DFT results

| Formula | Space group | System | Method | Remark | Energy of substitution [eV] |
|---|---|---|---|---|---|
| WPt6Cu | P4/mmm | Co substituting for Pt (next to 4 Cu and 8 Pt), 1 in 24 | r²SCAN+rVV10 | - | 0.30 |
| GaSiTe4 | I-4, no. 82 | germanium replacing gallium, 1 out of 8 | DFT-HSE06 | doubtful: the cells may differ in a second way, such as a distortion that only some of them made, so their differences needn't come from the stated change | 0.24 |
| double perovskite Ba2UZnO6 | - | strontium replacing barium, 1 out of 8 | PET-MAD-S 1.6 (machine-learned potential) | - | 0.34 |
| Bi2Ti4O11 | P-1, no. 2 | selenium replacing oxygen (site 5 of 6), 1 out of 22 | mBEEF | doubtful: it includes the strain energy of another functional's geometry | 5.06 |
| Al4N3P | Pm, no. 6 | carbon replacing nitrogen (site 2 of 3), 1 out of 12 | SevenNet-0 (machine-learned potential) | - | 2.19 |
| Ga4PAs2Sb | Pm, no. 6 | germanium replacing arsenic (site 1 of 2), 1 out of 8 | BEEF-vdW | doubtful | 0.91 |
| W3Mo | C2/m, no. 12 | niobium replacing molybdenum, 1 out of 8 | DFT-PBEsol | - | -0.35 |
| CeAg2In | Fm-3m, no. 225 | lead replacing indium, 1 out of 8 | DFT-PBEsol | - | 0.16 |
| L12 Pt3Sn | Pm-3m | Mo substituting for Sn, 1 in 8 | r²SCAN+rVV10 | doubtful: it includes the strain energy of another functional's geometry | 1.34 |
| Ag3NO3Se | R3c, no. 161 | bromine replacing oxygen, 1 out of 12 | optB88-vdW | doubtful: it includes the strain energy of another functional's geometry | 0.27 |
| TiV8Mo3 | P3m1 | Mn substituting for V (site 1 of 4), 1 in 24 | DFT-HSE06 | - | 1.19 |
| Mg3Pt12Ge | P4/mmm, no. 123 | cadmium replacing magnesium (site 1 of 2), 1 out of 6 | DFT (LDA) | doubtful: it includes the strain energy of another functional's geometry | 1.77 |
| Ga6PAs5 | Pm | Te substituting for As (site 3 of 5), 1 in 10 | GAM | doubtful: it includes the strain energy of another functional's geometry | 0.70 |
| TiCoNiZn | F-43m, no. 216 | platinum replacing cobalt, 1 out of 8 | PET-OMat-S (machine-learned potential) | - | -0.89 |
| WTiC2 | P31m, no. 157 | niobium replacing titanium (3-fold site), 1 out of 9 | r²SCAN+rVV10 | - | -0.06 |
| Nb2AuC | P63/mmc, no. 194 | germanium replacing carbon, 1 out of 8 | DFT-r2SCAN | - | 4.11 |